First-principles data

PZO (PbZrO3) [Pbam], Ru_{i} by HSE06 hybrid DFT (remark: a lower state may be missing; a charge may not be stable; a further charge may be stable; this method missed its lab check) -> lowest stable charge -4 e
cubic lanthana, Ca_{La}, substitutional on Wyckoff letter d (multiplicity 24), surrounded by 6 oxygen atoms averaging 2.45 Å away by HSE06 hybrid DFT (remark: not checked against measurements) -> lowest stable charge -1 e
ScAl7N8 [Cm], Li_{Sc}, chemically ordered alloy by r2SCAN with HSE06 band edges (remark: a further charge may be stable) -> lowest stable charge -2 e
HZO (HfZrO4) [P-1], Mn_{Hf}, chemically ordered alloy by r2SCAN with HSE06 band edges (remark: a further charge may be stable; this method missed its lab check) -> lowest stable charge -2 e
monoclinic arsenic selenide [P21/c], Cr_{As}, 4e Wyckoff site, 3 Se neighbours, mean distance 2.42 Å by HSE06 hybrid DFT (remark: a further charge may be stable; this method missed its lab check) -> lowest stable charge -1 e
antimonselite (antimony triselenide), Ag_{Sb}, at the 4c position, 6 × Se at ⟨d⟩ = 2.95 Å by r2SCAN+rVV10 with HSE06 band edges (remark: a lower state may be missing) -> lowest stable charge -2 e
In3AlAs4 [P-43m], Bi on Al's site, an ordered alloy by HSE06 hybrid DFT -> lowest stable charge 0.00 e
zincblende zinc sulphide, Mo_{Zn} by r2SCAN with HSE06 band edges (remark: a further charge may be stable; a charge may not be stable) -> lowest stable charge -2 e